DFT results

Within PBE, substitutional phosphorus on the silicon site (site 5 of 5) in ordered Sn0.25Ge0.125Si0.625 (#160) (1 in 20) is found to have a lattice parameter a of 4.105 Å, a c-axis lattice parameter of 40.16 Å, a ⟨d⟩ from the doped site to its 4 NNs of 2.521 Å and a ΔV_atom/V_atom of 0.074 %.

Substitutional bromine on the tellurium site (next to 6 Bi) in a sheet of GeBi2Te4 (under +3% of biaxial strain in its plane, 25% Br) was studied in PBE, where its lattice parameter a equals 4.467 Å, its thickness d from the bottommost to the topmost atom equals 10.91 Å, its ⟨d⟩ from the doped site to its 6 NNs equals 3.356 Å and its relative change in area per atom equals 0.000 %.